{"formula": "ZrTa2MoSi2", "sg": "Cm", "xc": "DFT (r2SCAN)", "electronic DOS in a window of about ±0.2 eV centered on the Fermi energy [states/eV per atom]": 0.561, "orientationally averaged unscreened plasma frequency [eV]": 2.888, "direction-averaged ρλ [10⁻¹⁶ Ω m²]": 21.80}
{"formula": "Pb7C3", "sg": "Imm2, orthorhombic", "xc": "SG4", "electronic DOS in a window of about ±0.2 eV centered on the Fermi energy [states/eV per atom]": 0.414}
{"formula": "GaMnGe", "sg": "P4/nmm, tetragonal", "measured": "ordered moment = 1.66 μB (Cu2Sb type, for Mn, M(I) site)", "xc": "vdW-DF", "electronic DOS in a window of about ±0.2 eV centered on the Fermi energy [states/eV per atom]": 0.539, "spin polarization around the Fermi energy [%]": 31.58, "largest single-site spin moment (m_max) [Bohr magnetons]": 2.603}
{"formula": "Zn2AuCa", "sg": "R3m, rhombohedral", "xc": "WC", "electronic DOS in a window of about ±0.2 eV centered on the Fermi energy [states/eV per atom]": 0.464, "mean Fermi speed [10⁵ m/s]": 7.259}